{"formula": "Mn3Al9Si", "sg": "P63/mmc", "case": "Pb substituting for Al (13-fold site), 1 in 18", "xc": "PBEsol+DMFT", "largest screened d-shell local moment in the paramagnetic phase [μB]": 1.159, "maximum instantaneous local moment of a d shell [μB]": 2.203}
{"formula": "NbPd₁₄Ag", "sg": "No. 123", "xc": "r²SCAN", "lattice constant a [Å]": 5.610, "lattice parameter c [Å]": 7.709}